| compound | symmetry | method | result |
|---|---|---|---|
| trigonal TiTe<sub>2</sub>(0001) on a cubic ZnS(111)A substrate | - | r²SCAN+rVV10 | closest atomic contact across the interface 2.96 Å; interface dipole (ID) -0.367 eV |
| cubic HfC(100) on an A15 W(100) substrate | - | r²SCAN+rVV10 | W<sub>sep</sub> 3.46 J/m2; closest atomic contact across the interface 2.18 Å; contact potential -1.17 eV |
| Si0.875Ge0.125/Si0.40625Ge0.59375 on Si0.75Ge0.25(001) | - | HSE06 + spin-orbit coupling | conduction band offset E<sub>c</sub>(Si<sub>0.40625</sub>Ge<sub>0.59375</sub>) − E<sub>c</sub>(Si<sub>0.875</sub>Ge<sub>0.125</sub>) 0.270 eV; valence band offset E<sub>v</sub>(Si<sub>0.875</sub>Ge<sub>0.125</sub>) − E<sub>v</sub>(Si<sub>0.40625</sub>Ge<sub>0.59375</sub>) -0.433 eV; calculated band gap of Si<sub>0.875</sub>Ge<sub>0.125</sub> 0.997 eV; calculated band gap of Si<sub>0.40625</sub>Ge<sub>0.59375</sub> 0.834 eV |
| ScZrTaOs<sub>3</sub> | No. 99 | DFT-r2SCAN | mass density 14.74 g/cc; energy above the convex hull of competing phases 39 meV atom⁻¹; crystal binding energy relative to isolated atoms 7.53 eV atom⁻¹; DOS at E<sub>F</sub> 0.19 per eV per atom |
| cubic KBr(100) on a cubic PbTe(100) substrate, coincidence cell 2 | - | r²SCAN+rVV10 | W<sub>sep</sub> 0.240 J/m2; closest atomic contact across the interface 3.33 Å; interface dipole (ID) -0.418 eV |
| Cr(110) on a lithium niobate-type LiTaO<sub>3</sub>(11−20) substrate | - | r²SCAN+rVV10 | interlayer distance at the interface 1.36 Å |
| cubic InP(111)A on an InSe(0001) [P6<sub>3</sub>/mmc] substrate, coincidence cell 2 | - | r²SCAN+rVV10 | W<sub>sep</sub> 0.384 J/m2; closest atomic contact across the interface 3.09 Å; interface dipole (ID) -0.0259 eV |
| Au(001) on ZrO2(001) (tetragonal zirconia structure) | - | r²SCAN+rVV10 | interlayer distance at the interface 2.24 Å |